DFT results

At the r²SCAN level, GaPO3S (space group P1) shows a 44 component of the elastic stiffness tensor in Voigt notation of 19.2 GPa, a 55 component of the elastic stiffness tensor in Voigt notation of 26.6 GPa, a 66 component of the elastic stiffness tensor in Voigt notation of 22.7 GPa, a 14 component of the elastic stiffness tensor in Voigt notation of 14.3 GPa, a 15 component of the elastic stiffness tensor in Voigt notation of -2.3 GPa and a 16 component of the elastic stiffness tensor in Voigt notation of -2.7 GPa.
At the r²SCAN level, the Fe-Ni compound Fe3Ni (space group Immm) shows a worst-axis ρ0λ of 8.77 ×10⁻¹⁶ Ω m² and a charge-current spin polarization Pj of 62 %.
At the r2SCAN+rVV10 level, the potassium thallium scandium chloride KTl2ScCl6 (space group R-3) shows an E_form of -2.0 eV per atom.
According to r²SCAN, Sr2IrTaO6 (space group Fm-3m) has a pressure derivative of the band gap of 24.0 meV/GPa, a theoretical V(dE_g/dV) of -4.73 eV, a theoretical hydrostatic deformation potential of the lowest direct gap (dE/d ln V) of -4.79 eV and a bulk modulus (K) of 197 GPa.
According to r²SCAN, the Ba-Y-In compound BaY2In2 (space group P4/mbm) has a number of electrons in occupied 5p states per Ba atom of 5.9, a mean energy of the filled barium 5p states measured from the Fermi level of -14.57 eV, a number of electrons in occupied 4d states per Y atom of 2.1, a mean energy of the filled yttrium 4d states measured from the Fermi level of -1.61 eV, a number of electrons in occupied 5s states per In atom of 1.3 and a mean energy of the filled indium 5s states measured from the Fermi level of -5.55 eV.
At the r2SCAN+U level, the zirconium vanadium oxide ZrVO4 (space group I41md) shows an electron DOS effective mass of 1.4 m_e, an electron effective density of states (Nc) at 300 K of 4e+19 cm⁻³, an energy difference from the first conduction band to the next with the same spin of 0.00 eV, an energy separation to the opposite-spin conduction band minimum of 0.85 eV, a hole effective mass mp* of 2.3 m_e and an effective hole mass for density of states calculations of 3.1 m_e.
According to HSE, spinel In2CdO4 has a theoretical bandgap energy of 2.5 eV.
According to r²SCAN, Li6Mg3Tl (space group P21/m) has a number of electrons in occupied 6s states per Tl atom of 1.6, a mean energy of the filled thallium 6s states measured from the Fermi level of -6.57 eV, a number of electrons in occupied 6p states per Tl atom of 3.1 and a mean energy of the filled thallium 6p states measured from the Fermi level of -1.59 eV.
At the r2SCAN+U level, TlCeSn2Br8 (space group P2/m) shows an average Bader charge of Tl of 0.70 e, an average Bader charge of Ce of 1.99 e, an average Bader charge of Sn of 1.24 e and an average Bader charge of Br of -0.65 e.
According to r2SCAN+rVV10, CuC10N2H6I4Cl2 (space group P-1) has an average Bader charge of Cu of 1.01 e, an average Bader charge of C of 0.14 e, an average Bader charge of N of -1.31 e, an average Bader charge of H of 0.11 e, an average Bader charge of I of 0.20 e and an average Bader charge of Cl of -0.63 e.
According to r2SCAN+rVV10, CeCl3F (space group C2/m) has a ΔE_hull of 35 meV/atom, a cohesive energy of the solid of 4.53 eV per atom and a volumetric mass density of 3.84 g/cc.
According to r²SCAN, the Mn-Bi compound Mn2Bi3 (space group R-3c) has an E_form of 0.1 eV per atom.
At the r²SCAN level, NpSe2O6 (space group P21/c) shows an effective mass of conduction electrons along a direction inclined 7° to the reciprocal lattice vector a* of 9.4 m_e and a b-axis electron effective mass of 11 m_e.
According to r2SCAN+rVV10, the barium palladium antimonide Ba2Pd5Sb4 (space group Fmmm) has an E_form of -0.7 eV per atom.
At the r²SCAN level, AgIn5Sn (space group C2/c) shows an average Bader volume of Ag of 21.0 Å^3, an average Bader volume of In of 25.9 Å^3 and an average Bader volume of Sn of 28.1 Å^3.
According to r²SCAN, the Sc-Ag-Zn compound ScAg7Zn5 (space group Imm2) has a λ at the reflectance dip of 410 nm and a reflectivity at the dip wavelength of 55 %.
At the r²SCAN level, the copper nickel cobalt sulfide CuNiCo4S8 (space group F-43m) shows a number of electrons in occupied 3d states per Cu atom of 9.6, a mean energy of the filled copper 3d states measured from the Fermi level of -2.86 eV, a number of electrons in occupied 3d states per Ni atom of 8.6, a mean energy of the filled nickel 3d states measured from the Fermi level of -2.18 eV, a number of electrons in occupied 3d states per Co atom of 7.7 and a mean energy of the filled cobalt 3d states measured from the Fermi level of -1.99 eV.
At the r²SCAN level, the 119Sn Mössbauer spectrum of yttrium cobalt tin carbide YCo2SnC (space group Cmcm) shows a δ(Sn) relative to CaSnO3 or SnO2 of 1.60 mm/s, a Sn quadrupole splitting of -0.67 mm/s, a Vzz(Sn) of 8.00 ×10²¹ V/m² and a Sn-site field-gradient asymmetry parameter of 0.20.
According to r2SCAN+U, the chromium tantalum oxide CrTaO4 (space group C2/m) has a 11 component of the elastic stiffness tensor in Voigt notation of 306 GPa, a 12 component of the elastic stiffness tensor in Voigt notation of 120 GPa, a 13 component of the elastic stiffness tensor in Voigt notation of 107 GPa, a 22 component of the elastic stiffness tensor in Voigt notation of 407 GPa, a 23 component of the elastic stiffness tensor in Voigt notation of 78.9 GPa and a 33 component of the elastic stiffness tensor in Voigt notation of 386 GPa.
According to r2SCAN shifted to the HSE06 gap, IrKAsO6 (space group P312) has a long-wavelength limit of the optical refractive index n∞ of 2.31, a high-frequency dielectric constant of 5.33, an index of refraction at 589 nm of 2.42, a zero-frequency electronic birefringence Δn(0) of 0.581, a birefringence Δn at 589 nm of 0.722 and a direct-transition absorption onset at α = 1 × 10⁴ cm⁻¹ of 1.60 eV.
At the r²SCAN level, TiIr2 (space group C2/m) shows an average Bader volume of Ti of 8.6 Å^3 and an average Bader volume of Ir of 17.5 Å^3.
At the r²SCAN level, cubic YOF (space group F-43m) shows an average Bader charge of Y of 2.31 e, an average Bader charge of O of -1.45 e and an average Bader charge of F of -0.86 e.
At the r2SCAN+rVV10 level, Sb2OTe2 (space group C2/m) shows an average Bader volume of Sb of 24.4 Å^3, an average Bader volume of O of 14.3 Å^3 and an average Bader volume of Te of 37.7 Å^3.
According to r²SCAN, Sr2H3F (space group Pmc21) has a mh* (∥ a) of 2.6 m_e, an effective hole mass parallel to b of 5.6 m_e and a hole effective mass along the c axis of 10 m_e.